Simulation summary

According to MACE-MPA-0+D3(BJ) (machine-learned potential), Cd2GeSiP4 in I-4, no. 82 has a second-order elastic constant C44 of 35.65 GPa, a VRH Poisson's ratio of 0.352, a longitudinal acoustic velocity (polycrystalline average) of 5.211 km s⁻¹, a transverse elastic wave velocity in the polycrystal of 2.493 km s⁻¹ and a Debye temperature from elastic wave velocities of 299.0 K.

At the PET-OMat-S (machine-learned potential) level, NiPdPtCo in I-4m2, no. 119 shows a second-order elastic constant C44 of 115.7 GPa, a VRH Poisson's ratio of 0.286, a longitudinal acoustic velocity (polycrystalline average) of 4.693 km s⁻¹, a transverse elastic wave velocity in the polycrystal of 2.569 km s⁻¹ and a Debye temperature from elastic wave velocities of 360.3 K.

At the MACE-MPA-0 (machine-learned potential) level, CoFe3V4Ta4 in P4/nbm, no. 125 shows a second-order elastic constant C44 of 46.54 GPa, a highest Gamma-point phonon wavenumber of the calculated cell of 243.1 cm-1, a mixing energy relative to TaVCo and TaVFe in the P4/nbm structure of 10.32 meV/atom, a VRH Poisson's ratio of 0.347, a longitudinal acoustic velocity (polycrystalline average) of 4.667 km s⁻¹ and a transverse elastic wave velocity in the polycrystal of 2.260 km s⁻¹.

According to SevenNet-0 (machine-learned potential), Sr2IrCuO6 in I4/m (remark: not the ground state; doubtful: it relaxed to a cell whose proportions differ from the given one's by over 8%) has a second-order elastic constant C44 of 35.95 GPa, a VRH Poisson's ratio of 0.337, a longitudinal acoustic velocity (polycrystalline average) of 4.696 km s⁻¹, a transverse elastic wave velocity in the polycrystal of 2.327 km s⁻¹ and a Debye temperature from elastic wave velocities of 333.9 K.